First-principles data

At the PBEsol level, Sr4AsBiO (I4mm) (remark: doubtful) shows a static dielectric constant of 22.2.
At the r2SCAN level, Cu₄TiTe₄ (I4̄2m, No. 121) (external pressure of 8 GPa) shows a static dielectric constant of 13.5.
At the PBEsol level, Na₂SiSeO₆ (R3, No. 146) (under biaxial strain of +0.75% in the (112̄0) plane) shows a static dielectric constant of 8.2.
At the r2SCAN level, MgZn2Se3 (Cmc21) shows a static dielectric constant of 8.4.
At the r2SCAN level, TlSeS (P2₁/c, No. 14) shows a static dielectric constant of 16.7.
According to r2SCAN, GeZr₂C₃ (P3m1, No. 156) (remark: doubtful) has a static dielectric constant of 20.4.
According to r2SCAN, LiBaSF (P4/nmm) has a static dielectric constant of 10.6.
According to r2SCAN, RbNaZnS₂ (C2/c, No. 15) (sheared by +5.4% between the [010] and [100] axes) has a static dielectric constant of 9.7.
According to PBEsol, Rb₂PbCd₂Te₄ (C2/m, No. 12) has a static dielectric constant of 18.7.
According to PBEsol+D3(BJ), CsRbZnTe (F4̄3m, No. 216) has a static dielectric constant of 14.5.
At the r2SCAN level, Sc₃In₃Ga₂N₈ (P2/m, No. 10) shows a static dielectric constant of 74.4.
According to PBEsol+D3(BJ), rock salt calcium oxide (sheared by +5.4% between the [110] and [001] axes) has a static dielectric constant of 14.8. Experimentally, unstrained CaO (NaCl type, Fm-3m) has a static permittivity of 12.